Simulation summary

We ran r2SCAN on ZnGa₂SiO₆ (space group #129) and found that its formation energy is -2.09 eV atom⁻¹.
We ran r2SCAN+U on AgMnFeO4 (space group P2/m) and found that its formation energy is -1.41 eV atom⁻¹.
We ran r2SCAN on Mg3Co2 (space group P4132) and found that its formation energy is 0.10 eV atom⁻¹.
When YNbPd₂Se₅ (space group #123) is calculated with r2SCAN+rVV10, the formation energy is -0.88 eV atom⁻¹.
When Cu5Se3 (space group P21/c) is calculated with r2SCAN+rVV10, the formation energy is -0.13 eV atom⁻¹.
When CdSb₄Se₄ (space group #164) is calculated with r2SCAN+D4, the formation energy is -0.29 eV atom⁻¹.
We ran r2SCAN on PrZn3MnN4 (space group P-1) and found that its formation energy is -0.47 eV atom⁻¹.
We ran r2SCAN on CuIrO2 (space group R-3m) and found that its formation energy is -0.56 eV atom⁻¹.
We ran r2SCAN on ScAg₂Sn (space group #156) and found that its formation energy is -0.35 eV atom⁻¹.
When CaFe₂(CO₃)₄ (space group #2) is calculated with r2SCAN, the formation energy is -1.71 eV atom⁻¹.
When CuIn₂AsSe₂ (space group #119) is calculated with r2SCAN, the formation energy is -0.49 eV atom⁻¹.
We ran r2SCAN on MgW₂MoN₆ (space group #194) and found that its formation energy is -0.66 eV atom⁻¹.
We ran r2SCAN+rVV10 on TeSe (space group #1) and found that its formation energy is -0.01 eV atom⁻¹.
We ran r2SCAN on ScAuSi (space group #216) and found that its formation energy is -0.74 eV atom⁻¹.
We ran r2SCAN on BaMoS₃ (space group #11) and found that its formation energy is -1.48 eV atom⁻¹.
When Mg₄Ni₂GeO₈ (space group #139) is calculated with r2SCAN, the formation energy is -2.30 eV atom⁻¹.
When GeTa₂O₇ (space group #72) is calculated with r2SCAN+rVV10, the formation energy is -2.67 eV atom⁻¹.
When Fe4Pt2CuGa (space group I4/mmm) is calculated with r2SCAN, the formation energy is -0.25 eV atom⁻¹.
When Hg2ZnTe3 (space group Cc) is calculated with r2SCAN+rVV10, the formation energy is -0.28 eV atom⁻¹.
We ran r2SCAN+U on MoAsO₄ (space group #9) and found that its formation energy is -1.60 eV atom⁻¹.
We ran r2SCAN on AlOsO₄ (space group #65) and found that its formation energy is -1.99 eV atom⁻¹.
When Ti₅Ta₄N₇ (space group #166) is calculated with r2SCAN, the formation energy is -1.57 eV atom⁻¹.
When ZrAsF (space group #129) is calculated with r2SCAN+rVV10, the formation energy is -2.29 eV atom⁻¹.
We ran r2SCAN+U on Na2Li2NiCo2W2O11 (space group C2) and found that its formation energy is -1.90 eV atom⁻¹.
When ZnNbN (space group #156) is calculated with r2SCAN, the formation energy is -0.61 eV atom⁻¹.
We ran r2SCAN on CaRu₂Se₅ (space group #2) and found that its formation energy is -0.80 eV atom⁻¹.
When SrAlC₂ (space group #12) is calculated with r2SCAN, the formation energy is -0.09 eV atom⁻¹.
We ran r2SCAN+U+rVV10 on Bi₂CoSnO₆ (space group #7) and found that its formation energy is -1.50 eV atom⁻¹.
We ran PBEsol on V2PdZn (space group P4/mmm) and found that its formation energy is -0.13 eV atom⁻¹.
When LuYMnAl₃ (space group #186) is calculated with r2SCAN, the formation energy is -0.50 eV atom⁻¹.
When praseodymium cobaltite (space group #63) is calculated with r2SCAN+U, the formation energy is -2.44 eV atom⁻¹.
When nickel molybdate (space group #109) is calculated with r2SCAN+U, the formation energy is -1.66 eV atom⁻¹. In the lab, NiMoO4 (C2/m) shows a formation enthalpy of -251.3 kcal/mol, or -1.816 eV/atom (298 K).